{"formula": "a-InGaZnO₄ obtained at a quenching rate of 3 K ps⁻¹", "case": "O atom (bonded to 3 In and 1 Ga; 3.90 Å from the defect) at interstitial H (charge -1; as a hydroxyl; nearest metals Ga at 2.4 Å, In at 2.5 Å, In at 2.8 Å, In at 3.2 Å and Zn at 3.3 Å)", "xc": "HSE06 on r²SCAN geometries", "remark": "such values missed their lab check; a learned potential made the glass; it may ionize in a larger cell; metals trap two of the electrons, and in HSE06 such forms are almost never as stable as charge +1; includes a lasting rearrangement of the glass", "¹⁷O C_Q [MHz]": 2.94}